First-principles data

Cu2MgHfO4 in P-3m1, trigonal / DFT (PBE) (remark: doubtful: the gap is so narrow that the bands may be crossed or inverted) / theoretical electronic band gap 0.0 eV
Al2O3 in R3m, rhombohedral, +1.5% uniaxial strain along [11-20] / HSE06@PBE / theoretical electronic band gap 5.7 eV [experimental value: unstrained Al2O3 (α, R-3c): band gap 8.8 eV (300 K)]
GeO2 in C2221, orthorhombic, +1% biaxial strain in the (001) plane / HSE06@PBE / theoretical electronic band gap 5.3 eV [experimental value: unstrained GeO2 (rutile, P42/mnm): band gap 4.68 eV]
ScInAl2N4 in I-4, -1% biaxial strain in the (001) plane / DFT (PBEsol) / theoretical electronic band gap 2.5 eV
In5AlP2As4 in Cm / DFT (PBEsol) / theoretical electronic band gap 0.0 eV
Pd3Cd3Sb2 in Pm, monoclinic / DFT (PBE) / theoretical electronic band gap 0.0 eV
MgCd2ZnS4 in P3m1, trigonal / HSE06@PBE / theoretical electronic band gap 2.4 eV
wurtzite CdSe / GW (G₀W₀@PBE) / theoretical electronic band gap 1.1 eV [experimental value: band gap 1.74 eV (α, 298 K)]
BaCa2Bi2 in P-3m1, trigonal / LAK / theoretical electronic band gap 1.3 eV
Sn2S3Se in Ima2, orthorhombic, +1% biaxial strain in the (001) plane / HSE06@PBE / theoretical electronic band gap 1.5 eV
L12 Pt3Sn in Pm-3m, cubic / optB88-vdW / theoretical electronic band gap 0.0 eV
monoclinic Ga2O3 / HSE06@PBE / theoretical electronic band gap 3.6 eV [experimental value: band gap 4.8 eV (approximate)]